Relaxed structures from a DFT study of CH2C(C)CH adsorbed on Al/Cu-terminated θ-CuAl2(101)

They can include metastable forms and reference structures, such as a clean host or a free molecule. Learned potentials proposed many of the starting structures, and made any amorphous part.

A slab (Al48C4Cu24H3), relaxed in rev-vdW-DF2 with the first 30 atoms held:
79
Lattice="12.0884 0 0 -3.0221 11.6434 0 0 0 22.5" pbc="T T F"
Al 3.979 2.763 6
Al 10.023 2.763 6
Al 0.957 6.644 6
Al 7.001 6.644 6
Al -2.065 10.525 6
Al 3.979 10.525 6
Cu 0 1.254 6.348
Cu 6.044 1.254 6.348
Cu 3.022 5.135 6.348
Cu 9.066 5.135 6.348
Cu 0 9.016 6.348
Cu 6.044 9.016 6.348
Al 0.957 3.626 6.696
Al 7.001 3.626 6.696
Al 3.979 7.507 6.696
Al 10.023 7.507 6.696
Al 0.957 11.388 6.696
Al 7.001 11.388 6.696
Al 2.065 1.235 7.896
Al 8.11 1.235 7.896
Al -0.957 5.116 7.896
Al 5.088 5.116 7.896
Al 2.065 8.997 7.896
Al 8.11 8.997 7.896
Cu 3.022 3.607 8.244
Cu 9.066 3.607 8.244
Cu 0 7.488 8.244
Cu 6.044 7.488 8.244
Cu 3.022 11.369 8.244
Cu 9.066 11.369 8.244
Al 5.05 2.077 8.598
Al 11.125 2.088 8.594
Al 2.049 5.975 8.582
Al 8.072 5.954 8.569
Al -0.997 9.832 8.617
Al 5.119 9.839 8.603
Al 0.97 3.603 9.746
Al 10.017 7.438 9.685
Al 7.019 3.567 9.756
Al 3.992 7.426 9.759
Al 0.973 11.314 9.787
Al 7.019 11.361 9.768
Cu 9.064 2.043 10.133
Cu 6.019 5.901 10.134
Cu -0.012 5.958 10.124
Cu 3.044 9.773 10.078
Cu 2.988 2.009 10.197
Cu 9.034 9.819 10.195
Al 6.976 0.539 10.417
Al 0.937 0.51 10.472
Al 3.958 4.393 10.496
Al 10.059 4.396 10.484
Al 6.965 8.23 10.497
Al 0.942 8.325 10.572
Al 8.049 5.804 11.631
Al 5.037 2.036 11.69
Al 2.012 5.897 11.664
Al -1.047 9.639 11.74
Al 5.015 9.727 11.722
Cu 9.008 8.084 11.929
Cu 8.924 0.408 11.986
Al 10.803 2.177 11.984
Cu 6.044 4.301 12.031
Cu 0.009 4.376 12.015
Cu 3.043 8.188 12.026
Cu 3.233 0.391 12.156
C 0.25 0.998 12.348
Al 1.614 2.536 12.284
Al 4.679 6.39 12.34
Al -1.33 6.457 12.316
Al 7.674 10.292 12.325
Al 2.192 10.579 12.316
Al 7.738 2.576 12.36
C -1.131 11.018 13.247
C -2.446 11.599 13.284
C 8.588 10.977 14.074
H -0.829 10.467 14.152
H 10.848 0.009 14.484
H 8.907 10.203 14.782

A slab (Al48C4Cu24H3), relaxed in rev-vdW-DF2 with the first 30 atoms held:
79
Lattice="12.0884 0 0 -3.0221 11.6434 0 0 0 22.5" pbc="T T F"
Al 3.979 2.763 6
Al 10.023 2.763 6
Al 0.957 6.644 6
Al 7.001 6.644 6
Al -2.065 10.525 6
Al 3.979 10.525 6
Cu 0 1.254 6.348
Cu 6.044 1.254 6.348
Cu 3.022 5.135 6.348
Cu 9.066 5.135 6.348
Cu 0 9.016 6.348
Cu 6.044 9.016 6.348
Al 0.957 3.626 6.696
Al 7.001 3.626 6.696
Al 3.979 7.507 6.696
Al 10.023 7.507 6.696
Al 0.957 11.388 6.696
Al 7.001 11.388 6.696
Al 2.065 1.235 7.896
Al 8.11 1.235 7.896
Al -0.957 5.116 7.896
Al 5.088 5.116 7.896
Al 2.065 8.997 7.896
Al 8.11 8.997 7.896
Cu 3.022 3.607 8.244
Cu 9.066 3.607 8.244
Cu 0 7.488 8.244
Cu 6.044 7.488 8.244
Cu 3.022 11.369 8.244
Cu 9.066 11.369 8.244
Al 5.048 2.044 8.582
Al 11.12 2.082 8.572
Al 1.99 5.95 8.607
Al 8.106 5.987 8.589
Al 5.05 9.836 8.573
Al -0.946 9.862 8.579
Al 6.956 3.548 9.62
Al 3.974 7.438 9.747
Al 7.03 11.299 9.694
Al 0.948 3.564 9.793
Al 10.029 7.475 9.771
Al 0.985 11.32 9.778
Cu 9.066 2.01 10.127
Cu 6.041 5.948 10.12
Cu 3.015 9.802 10.144
Cu 9.099 9.817 10.137
Cu 3.053 2.07 10.172
Cu -0.114 5.897 10.239
Al 7.001 8.39 10.41
Al 1.082 0.462 10.47
Al 7.037 0.489 10.51
Al 4.06 4.364 10.526
Al 0.967 8.23 10.529
Al 9.792 4.414 10.555
Al 11.146 1.877 11.526
Al 2.041 5.839 11.626
Al 5.148 2.046 11.668
Al 5.035 9.738 11.667
Al -0.943 9.772 11.691
Al 7.766 6.353 11.948
Cu 3.13 0.443 12.048
Cu 9.134 0.365 11.951
Cu 6.277 4.306 11.976
Cu 3.065 8.163 12.023
Cu -0.084 4.208 12.084
Cu 9.153 8.299 12.062
C 8.518 4.563 12.207
Al 1.69 2.503 12.339
Al 4.745 6.415 12.341
Al 7.967 2.522 12.444
Al -1.353 6.498 12.446
Al 1.706 10.255 12.352
Al 7.749 10.297 12.36
C 9.298 4.275 13.423
C 10.604 4.804 13.557
C 8.692 3.24 14.269
H -0.986 4.617 14.517
H 7.714 3.522 14.692
H 9.335 2.744 15.002

A slab (Al48C4Cu24H3), relaxed in rev-vdW-DF2 with the first 30 atoms held:
79
Lattice="12.0884 0 0 -3.0221 11.6434 0 0 0 22.5" pbc="T T F"
Al 3.979 2.763 6
Al 10.023 2.763 6
Al 0.957 6.644 6
Al 7.001 6.644 6
Al -2.065 10.525 6
Al 3.979 10.525 6
Cu 0 1.254 6.348
Cu 6.044 1.254 6.348
Cu 3.022 5.135 6.348
Cu 9.066 5.135 6.348
Cu 0 9.016 6.348
Cu 6.044 9.016 6.348
Al 0.957 3.626 6.696
Al 7.001 3.626 6.696
Al 3.979 7.507 6.696
Al 10.023 7.507 6.696
Al 0.957 11.388 6.696
Al 7.001 11.388 6.696
Al 2.065 1.235 7.896
Al 8.11 1.235 7.896
Al -0.957 5.116 7.896
Al 5.088 5.116 7.896
Al 2.065 8.997 7.896
Al 8.11 8.997 7.896
Cu 3.022 3.607 8.244
Cu 9.066 3.607 8.244
Cu 0 7.488 8.244
Cu 6.044 7.488 8.244
Cu 3.022 11.369 8.244
Cu 9.066 11.369 8.244
Al 5.058 2.06 8.592
Al 11.139 2.065 8.588
Al 2.067 5.983 8.595
Al 8.063 5.975 8.597
Al -0.997 9.841 8.571
Al 5.071 9.855 8.6
Al 0.951 3.565 9.739
Al 7.021 3.561 9.684
Al 0.924 11.319 9.709
Al 7.003 11.318 9.749
Al 10.051 7.443 9.753
Al 3.955 7.502 9.754
Cu 3.041 2.006 10.121
Cu 9.068 2.012 10.084
Cu 9.029 9.784 10.129
Cu 3.004 9.886 10.121
Cu 0.057 5.94 10.184
Cu 5.967 5.937 10.25
Al 10.1 4.397 10.394
Al 0.9 0.521 10.491
Al 3.983 4.385 10.476
Al 6.959 8.299 10.515
Al 0.951 8.351 10.478
Al 6.901 0.646 10.645
Al 8.144 5.925 11.571
Al -1.034 9.779 11.659
Al 5.013 9.841 11.706
Al 11.16 1.994 11.77
Al 1.944 6.107 11.904
Cu 2.858 0.455 12.035
Cu 9.109 0.477 12.023
Cu 6.355 4.193 11.957
Cu -0.07 4.305 12.036
Cu 9.084 8.203 12.027
Cu 2.963 8.364 12.011
Al 4.908 1.817 12.079
Al 2.017 2.916 12.241
Al 8.489 3.011 12.309
C 3.165 4.601 12.338
Al 7.756 10.348 12.332
Al 1.676 10.478 12.318
Al -1.283 6.489 12.365
Al 4.903 6.915 12.36
C 5.104 3.365 13.343
C 4.282 4.534 13.285
C 4.622 5.747 14.053
H 5.727 3.272 14.245
H 3.762 6.247 14.522
H 5.467 5.64 14.745

A slab (Al48C4Cu24H3), relaxed in rev-vdW-DF2 with the first 30 atoms held:
79
Lattice="12.0884 0 0 -3.0221 11.6434 0 0 0 22.5" pbc="T T F"
Al 3.979 2.763 6
Al 10.023 2.763 6
Al 0.957 6.644 6
Al 7.001 6.644 6
Al -2.065 10.525 6
Al 3.979 10.525 6
Cu 0 1.254 6.348
Cu 6.044 1.254 6.348
Cu 3.022 5.135 6.348
Cu 9.066 5.135 6.348
Cu 0 9.016 6.348
Cu 6.044 9.016 6.348
Al 0.957 3.626 6.696
Al 7.001 3.626 6.696
Al 3.979 7.507 6.696
Al 10.023 7.507 6.696
Al 0.957 11.388 6.696
Al 7.001 11.388 6.696
Al 2.065 1.235 7.896
Al 8.11 1.235 7.896
Al -0.957 5.116 7.896
Al 5.088 5.116 7.896
Al 2.065 8.997 7.896
Al 8.11 8.997 7.896
Cu 3.022 3.607 8.244
Cu 9.066 3.607 8.244
Cu 0 7.488 8.244
Cu 6.044 7.488 8.244
Cu 3.022 11.369 8.244
Cu 9.066 11.369 8.244
Al 5.044 2.052 8.587
Al 11.096 2.085 8.598
Al 2.053 5.967 8.588
Al 8.099 5.978 8.573
Al -0.992 9.829 8.57
Al 5.074 9.866 8.587
Al 0.961 3.562 9.724
Al 6.989 3.575 9.733
Al 3.975 7.488 9.713
Al 0.955 11.312 9.715
Al 10.053 7.435 9.756
Al 6.995 11.358 9.765
Cu 6.043 5.95 10.113
Cu 3 9.81 10.15
Cu 9.025 9.785 10.147
Cu 3.019 2.015 10.205
Cu 8.991 2.061 10.171
Cu 0.048 5.91 10.179
Al 0.957 0.404 10.433
Al 4.067 4.274 10.366
Al 10.062 4.372 10.537
Al 1.001 8.211 10.52
Al 6.988 8.28 10.49
Al 6.856 0.543 10.561
Al -1.017 9.66 11.63
Al 10.994 1.972 11.653
Al 8.053 5.869 11.657
Al 5.012 9.741 11.669
Cu 2.963 0.305 11.977
Cu 8.998 0.415 12.029
Cu 6.011 4.355 12.016
Al 2.044 5.88 12.036
Cu 3.013 8.205 12.05
Cu 9.041 8.181 12.026
Cu 0.084 4.336 12.068
Al 1.493 2.301 12.215
Al 4.785 2.004 12.29
Al 7.591 2.511 12.329
C 3.894 4.757 12.302
Al -1.388 6.421 12.344
Al 4.794 6.599 12.264
Al 1.664 10.286 12.329
Al 7.651 10.271 12.34
C 3.246 3.965 13.313
C 1.793 4.03 13.358
C 4.03 3.025 14.077
H 1.37 3.86 14.359
H 4.982 3.412 14.46
H 3.492 2.402 14.802

A slab (Al48C4Cu24H3), relaxed in rev-vdW-DF2 with the first 30 atoms held:
79
Lattice="12.0884 0 0 -3.0221 11.6434 0 0 0 22.5" pbc="T T F"
Al 3.979 2.763 6
Al 10.023 2.763 6
Al 0.957 6.644 6
Al 7.001 6.644 6
Al -2.065 10.525 6
Al 3.979 10.525 6
Cu 0 1.254 6.348
Cu 6.044 1.254 6.348
Cu 3.022 5.135 6.348
Cu 9.066 5.135 6.348
Cu 0 9.016 6.348
Cu 6.044 9.016 6.348
Al 0.957 3.626 6.696
Al 7.001 3.626 6.696
Al 3.979 7.507 6.696
Al 10.023 7.507 6.696
Al 0.957 11.388 6.696
Al 7.001 11.388 6.696
Al 2.065 1.235 7.896
Al 8.11 1.235 7.896
Al -0.957 5.116 7.896
Al 5.088 5.116 7.896
Al 2.065 8.997 7.896
Al 8.11 8.997 7.896
Cu 3.022 3.607 8.244
Cu 9.066 3.607 8.244
Cu 0 7.488 8.244
Cu 6.044 7.488 8.244
Cu 3.022 11.369 8.244
Cu 9.066 11.369 8.244
Al 5.095 2.065 8.588
Al 11.103 2.06 8.592
Al 2.019 5.975 8.597
Al 8.111 5.983 8.595
Al 5.047 9.841 8.571
Al -0.973 9.854 8.601
Al 0.976 3.562 9.684
Al 6.995 3.565 9.74
Al 0.959 11.319 9.749
Al 6.968 11.319 9.709
Al 4.007 7.444 9.753
Al 9.998 7.502 9.754
Cu 3.024 2.012 10.084
Cu 9.085 2.006 10.121
Cu 2.984 9.784 10.129
Cu 9.048 9.887 10.121
Cu -0.077 5.938 10.249
Cu 6.101 5.94 10.184
Al 4.055 4.397 10.394
Al 6.944 0.522 10.491
Al 10.026 4.387 10.476
Al 0.914 8.299 10.514
Al 6.994 8.352 10.478
Al 0.855 0.647 10.646
Al 2.1 5.925 11.57
Al -1.032 9.841 11.707
Al 5.01 9.779 11.659
Al 5.115 1.994 11.771
Al 7.988 6.108 11.904
Cu 3.064 0.477 12.023
Cu 8.901 0.455 12.036
Cu 0.309 4.193 11.957
Cu 5.974 4.306 12.036
Cu 3.039 8.203 12.028
Cu 9.006 8.365 12.012
Al 10.951 1.817 12.082
Al 8.061 2.916 12.242
Al 2.443 3.012 12.308
C 9.208 4.6 12.338
Al 1.713 10.35 12.332
Al 7.72 10.479 12.318
Al 4.761 6.49 12.365
Al -1.137 6.922 12.358
C 11.148 3.367 13.345
C 10.326 4.536 13.284
C -1.421 5.751 14.049
H -0.316 3.276 14.245
H 9.809 6.253 14.518
H -0.575 5.644 14.74
